First-principles data

According to PBEsol on HSE06 geometries, Pt on Ti's site in rutile TiO2 in P42/mnm (charge -1, spin 1/2, about D2h symmetry, nucleus: Pt with 6 O at 2.02 to 2.08 Å, part of the defect and with the most spin) (remark: transition-metal guests' couplings missed their lab check; much of the isotropic part may be the PAW potential's error; the orbital term is left out, and may be large) has an isotropic ¹⁹⁵Pt hyperfine coupling a of -170 MHz.
At the DD-PBE0 on HSE06 geometries level, Pt on Zr's site in monoclinic ZrO2 in P21/c (charge +2, spin 1, about C1 symmetry, nucleus: Pt with 6 O at 1.93 to 1.98 Å, part of the defect, 1.96 Å from the atom with the most spin) (remark: transition-metal guests' couplings missed their lab check; a lower, rearranged state exists; much of the isotropic part may be the PAW potential's error; the orbital term is left out, and may be large) shows an isotropic ¹⁹⁵Pt hyperfine coupling a of -526 MHz.
At the r2SCAN on HSE06 geometries level, a substitutional platinum impurity at the silicon site in 4H-SiC in No. 186 (4H polytype, charge +1, spin 1/2, on the hexagonal site of Si, about Cs symmetry, nucleus: Pt with 4 C at 2.01 to 2.07 Å, part of the defect and with the most spin) (remark: transition-metal guests' couplings missed their lab check; much of the isotropic part may be the PAW potential's error; the orbital term is left out, and may be large; in a test radical the isotropic part was over 25% off the all-electron value) shows an isotropic ¹⁹⁵Pt hyperfine coupling a of -537 MHz.
At the HSE06 level, a substitutional platinum impurity at the aluminum site in alpha-Al2O3 (charge +2, spin 1/2, about C1 symmetry, nucleus: Pt with 6 O at 1.90 to 1.98 Å, part of the defect and with the most spin) (remark: transition-metal guests' couplings missed their lab check; much of the isotropic part may be the PAW potential's error; the orbital term is left out, and may be large) shows an isotropic ¹⁹⁵Pt hyperfine coupling a of -546 MHz.